First-principles data

Compound	Space group	System	Method	Remark	Initial-state contribution to the F 1s XPS binding-energy shift from the pristine crystal, averaged over 2 atoms 3.8 Å from the defect centre [eV]	Initial-state contribution to the F 1s XPS binding-energy shift from the pristine crystal, averaged over 2 atoms 3.9 Å from the defect centre [eV]	Ca 2p binding energy shift relative to defect-free bulk in the initial-state approximation (single atom 4.6 Å from the defect centre) [eV]
CaF2	Fm-3m, #225	vacancy–H defect pair (V_Ca–H_i), charge state -1	DFT-r2SCAN	such values missed their lab check, which had only other elements	-0.21	-0.21	-0.70